DFT results

An As atom (bonded to 3 H, and to Ta of the surface) of intact adsorbed AsH3 on distorted cubic TaN(100) without adsorbates (coverage 0.65 per nm²) was studied in PBEsol ΔSCF on r2SCAN+rVV10 geometries (remark: its lab check passed, but had no case like this; the thin slab distorts; the surface is metastable, as it has a lower form; the slab is probably too thin, so it may be 0.4 eV off; its calibration, in a metal, may not carry over; at best metastable, as a reacted form is lower), where its core-level As 3d5/2 binding energy (from the Fermi level, calibrated to one measured line) equals 43.52 eV.
A surface As atom (bonded to 2 Ga and As; 1.0 Å above the adsorbate-free surface's top heavy atom) beside reacted SF6 (split into F3S (with no bond to the surface) and 3 × F (on Ga)) on clean GaAs(110) surface (coverage 0.74 per nm²) was studied in PBEsol ΔSCF on r2SCAN+rVV10 geometries (remark: its lab check passed, but had no case like this; its calibration, in a metal, may not carry over; other products may be lower), where its core-level As 3d5/2 binding energy (from the vacuum level of the adsorbate-free surface, calibrated to one measured line) equals 46.00 eV.